Computed values

1. Sc5HfC4 in C2/m: r2SCAN meta-GGA (remark: the crystal is unstable) energy released on reaction with solid magnesium 0.30 eV per Mg atom
2. rhombohedral ordered ScTe₀.₅S₀.₅ in No. 160: r2SCAN meta-GGA energy released on reaction with solid magnesium 0.00 eV per Mg atom, relative mass increase Δm/m0 for the first Mg uptake step 0.0 %
3. orthorhombic Ca₂YO₃ in No. 71: r2SCAN meta-GGA (remark: the crystal is unstable) energy released on reaction with solid magnesium 1.94 eV per Mg atom
4. monoclinic Mg₃Co₂Ga₇ in No. 15: r2SCAN meta-GGA energy released on reaction with solid magnesium 0.17 eV per Mg atom, relative mass increase Δm/m0 for the first Mg uptake step 7.2 %
5. monoclinic Sc₂FeSi₂ in No. 12: r2SCAN meta-GGA energy released on reaction with solid magnesium 0.00 eV per Mg atom, relative mass increase Δm/m0 for the first Mg uptake step 0.0 %
6. Y2Sn in Pnma: r2SCAN meta-GGA (remark: the crystal is unstable) energy released on reaction with solid magnesium 0.87 eV per Mg atom
7. orthorhombic Sc₆Co₂Si in No. 71: r2SCAN meta-GGA (remark: the crystal is unstable) energy released on reaction with solid magnesium 0.71 eV per Mg atom
8. spinel magnesium manganese(III) oxide in No. 141: r2SCAN+rVV10 energy released on reaction with solid magnesium 3.52 eV per Mg atom, relative mass increase Δm/m0 for the first Mg uptake step 4.3 %
9. tetragonal ditantalum silicide in No. 140, species: Mg, start: crystal: r2SCAN meta-GGA energy released on reaction with solid magnesium 0.00 eV per Mg atom, relative mass increase Δm/m0 for the first Mg uptake step 0.0 %
10. rock-salt ZrN in Fm-3m: r2SCAN meta-GGA energy released on reaction with solid magnesium 0.00 eV per Mg atom, relative mass increase Δm/m0 for the first Mg uptake step 0.0 %
11. hexagonal Dy₃Pd₂Hg₃ in No. 189: r2SCAN meta-GGA energy released on reaction with solid magnesium 0.45 eV per Mg atom, relative mass increase Δm/m0 for the first Mg uptake step 1.9 %
12. orthorhombic ScFeAl in No. 38: r2SCAN meta-GGA energy released on reaction with solid magnesium 0.00 eV per Mg atom, relative mass increase Δm/m0 for the first Mg uptake step 0.0 %
13. rhombohedral CdGa₄As₄S in No. 160: r2SCAN+rVV10 (remark: the crystal is unstable) energy released on reaction with solid magnesium 1.90 eV per Mg atom